Pd3Nb2O8 in P-1, No. 2 by vdW-DF-cx (remark: doubtful: the gap is so narrow that the bands may be inverted) → hole effective mass (harmonic mean over directions) 1.676 m₀
ZrNiCuAl in F-43m by rev-vdW-DF2 → average volume per atom 14.5 Å^3/atom
Cd5S4Te in P3m1, No. 156 by Stillinger-Weber (force field) → average volume per atom 26.5 Å^3/atom
Rb2TiCl2Br4 in C2/m by PET-MAD-S 1.6+D3(BJ) (machine-learned potential) → Voigt–Reuss–Hill shear modulus 7.77 GPa, aggregate Young's modulus Y (VRH) 20.34 GPa, Hill-averaged Poisson ratio 0.308, v_L (polycrystal) 2.722 km s⁻¹, aggregate shear-wave velocity V_S 1.432 km s⁻¹, elastic Debye temperature θ_D 154.0 K
C2I4S2 in P21/c, No. 14 by LDA (remark: doubtful: it includes the strain energy of another functional's geometry) → formation enthalpy 0.24 eV per atom
AlGeSe in R-3m, No. 166 by r²SCAN+D3(BJ) → hole effective mass (harmonic mean over directions) 0.211 m₀
Na2Al2Po3Te in Fmm2, No. 42 by PET-MAD-S 1.6 (machine-learned potential) → Voigt–Reuss–Hill shear modulus 8.73 GPa, aggregate Young's modulus Y (VRH) 23.29 GPa, maximum zone-centre vibrational frequency of the computational cell 331.5 cm-1, ΔH_mix relative to NaAlPo2 (I4/mcm) and NaAlTe2 (I4/mcm) 5.433 meV atom⁻¹, Hill-averaged Poisson ratio 0.334, v_L (polycrystal) 2.489 km s⁻¹
Cu2GaAlO4 in I-4 by PBEsol → average volume per atom 11.2 Å^3/atom
K4SnPbSe2Te2 in Pm, No. 6 by r2SCAN → average volume per atom 40.5 Å^3/atom
TaW2ReP4 in C2, No. 5 by PBEsol → resistivity ρ at 300 K 20.2 μΩ cm
Mo2H in C2/m, No. 12 by HSE06 → formation enthalpy 0.15 eV per atom
Mg2ScAl3O8 in Cm by HSE06 → electron effective mass 1.20 m₀